[DFT-PBE] GaMgY (P-62m): ρ = 4.46 g/cm³, ΔE vs. competing phases = -43 meV per atom, cohesive energy (E_coh) = 3.29 eV per atom, electronic DOS g(EF) = 0.14 per eV per atom
[r2SCAN+rVV10] Mo2O11P2 (P21/m): ρ = 3.68 g/cm³, ΔE vs. competing phases = 13 meV per atom, cohesive energy (E_coh) = 5.56 eV per atom
[DFT-r2SCAN] AlF6NaZn (Imma): ρ = 3.06 g/cm³, ΔE vs. competing phases = 41 meV per atom, cohesive energy (E_coh) = 4.50 eV per atom
[DFT-r2SCAN] reidite (O4SiZr) (I41/a): ρ = 5.15 g/cm³, ΔE vs. competing phases = 69 meV per atom, cohesive energy (E_coh) = 6.95 eV per atom; vs measured: density = 5.19 g/cm³ (scheelite type)
[DFT-r2SCAN] C1b MnPtSb: ρ = 10.30 g/cm³, ΔE vs. competing phases = -40 meV per atom, cohesive energy (E_coh) = 4.43 eV per atom, electronic DOS g(EF) = 0.30 per eV per atom; vs measured: density = 10.38 g/cm³ (C1b, slowly cooled from 850 C, ordered)
[r2SCAN+rVV10] As2Nb (C2/m): ρ = 7.45 g/cm³, ΔE vs. competing phases = -90 meV per atom, cohesive energy (E_coh) = 4.93 eV per atom, electronic DOS g(EF) = 0.07 per eV per atom; vs measured: density = 7.41 g/cm³ (monoclinic)
[DFT-r2SCAN] NdNiAl2 (Cmcm): ρ = 5.61 g/cm³, ΔE vs. competing phases = -22 meV per atom, electronic DOS g(EF) = 0.45 per eV per atom
[DFT-r2SCAN] Ni5Al4As (P4/mmm): ρ = 6.57 g/cm³, ΔE vs. competing phases = 98 meV per atom, cohesive energy (E_coh) = 4.55 eV per atom, electronic DOS g(EF) = 0.38 per eV per atom
[DFT-r2SCAN] AsGeNb (P4/nmm): ρ = 7.82 g/cm³, ΔE vs. competing phases = 22 meV per atom, cohesive energy (E_coh) = 4.90 eV per atom, electronic DOS g(EF) = 0.31 per eV per atom
[DFT-r2SCAN] Al4HoTh (P6/mmm): ρ = 6.46 g/cm³, ΔE vs. competing phases = 37 meV per atom, electronic DOS g(EF) = 0.31 per eV per atom
[DFT-r2SCAN] Rb2MgCl4 (I4/mmm): ρ = 2.77 g/cm³, ΔE vs. competing phases = -5 meV per atom, cohesive energy (E_coh) = 3.45 eV per atom
[DFT-r2SCAN] Ba2PtAg (Pmmn): ρ = 7.34 g/cm³, ΔE vs. competing phases = 24 meV per atom, cohesive energy (E_coh) = 3.74 eV per atom, electronic DOS g(EF) = 0.62 per eV per atom
[DFT-r2SCAN] Cs3Rb4GdO5 (P1): ρ = 4.73 g/cm³, ΔE vs. competing phases = 9 meV per atom, cohesive energy (E_coh) = 3.41 eV per atom
[DFT-r2SCAN] BaPtSi3 (I4mm): ρ = 7.01 g/cm³, cohesive energy (E_coh) = 4.99 eV per atom, electronic DOS g(EF) = 0.33 per eV per atom
[DFT-r2SCAN] Cs2BaH4 (I-42d): ρ = 4.06 g/cm³, ΔE vs. competing phases = 47 meV per atom, cohesive energy (E_coh) = 2.20 eV per atom
[DFT-r2SCAN] CeInNi4 (F-43m): ρ = 9.33 g/cm³, ΔE vs. competing phases = -4 meV per atom, cohesive energy (E_coh) = 4.51 eV per atom, electronic DOS g(EF) = 1.10 per eV per atom